Calculated properties

With r²SCAN, we obtain for TiHfSr2O6 (P21/c, No. 14) a ρ_calc of 6.46 g/cc, an E_compound − E_competing phases of 12 meV atom⁻¹ and a cohesive energy of 6.71 eV/atom.
Calculations on Ir3SrGe2 (P6/mmm, No. 191) with r²SCAN yield a ρ_calc of 12.63 g/cc, a cohesive energy of 5.71 eV/atom and a D(EF) of 0.39 per eV per atom.
Calculations on PbAgI3 (P21/m, No. 11) with r2SCAN+rVV10 yield a ρ_calc of 6.09 g/cc and a cohesive energy of 2.67 eV/atom.
With GGA-PBE, we obtain for TlScS2 (P63/mmc) a ρ_calc of 5.53 g/cc, an E_compound − E_competing phases of -44 meV atom⁻¹ and a cohesive energy of 4.45 eV/atom.
Calculations on Co3GdB2 (P6/mmm, No. 191) with r²SCAN yield a ρ_calc of 9.14 g/cc and a cohesive energy of 5.45 eV/atom.
Calculations on Os2NaP2 (I4/mmm, No. 139) with r2SCAN+rVV10 yield a ρ_calc of 10.02 g/cc, an E_compound − E_competing phases of 40 meV atom⁻¹, a cohesive energy of 5.47 eV/atom and a D(EF) of 0.50 per eV per atom.
With r²SCAN, we obtain for CuPt3Mn4Sb4 (P-43m, No. 215) a ρ_calc of 9.52 g/cc, an E_compound − E_competing phases of -1 meV atom⁻¹, a cohesive energy of 4.16 eV/atom and a D(EF) of 0.23 per eV per atom.
With r2SCAN+U, we obtain for CrAlNaF6 (P42nm, No. 102) a ρ_calc of 3.40 g/cc.
Calculations on CoCs4O4 (I-4, No. 82) with GGA-PBE yield a ρ_calc of 4.50 g/cc and a cohesive energy of 3.44 eV/atom.
Measurements on AgLuSe2 (orthorhombic, AgErSe2 type, P212121) find a density of 7.64 g/cm³ (X-ray density). Calculations on AgLuSe2 (P-3m1, No. 164) with r²SCAN yield a ρ_calc of 7.84 g/cc, an E_compound − E_competing phases of 10 meV atom⁻¹ and a cohesive energy of 4.41 eV/atom.
With r²SCAN, we obtain for Rh3GdC (Pm-3m, No. 221) a ρ_calc of 10.98 g/cc, a cohesive energy of 6.09 eV/atom and a D(EF) of 0.11 per eV per atom.
Calculations on Li2BeF4 (Pnma) with r2SCAN+rVV10 yield a ρ_calc of 2.63 g/cc, an E_compound − E_competing phases of -4 meV atom⁻¹ and a cohesive energy of 4.87 eV/atom.
With r2SCAN+U, we obtain for Co3(SeO4)(OH)5 (Cm) a ρ_calc of 3.90 g/cc.
With r2SCAN+rVV10, we obtain for MnOF (P21/c, No. 14) a ρ_calc of 4.47 g/cc, an E_compound − E_competing phases of 44 meV atom⁻¹ and a cohesive energy of 4.85 eV/atom.
In experiments on Sb2Te3 (R-3m), the density is 6.5 g/cm³ (300 K). With r2SCAN+D3, we obtain for rhombohedral Sb2Te3 (R-3m) a ρ_calc of 6.35 g/cc and an E_compound − E_competing phases of -36 meV atom⁻¹.
With r2SCAN+U+rVV10, we obtain for WBrCl2 (C2/m) a ρ_calc of 5.40 g/cc and an E_compound − E_competing phases of -6 meV atom⁻¹.